Sn5BiSe6 (C2/m), (010) surface, 18.6 Å film by DFT (r2SCAN) => calculated band gap 0.00 eV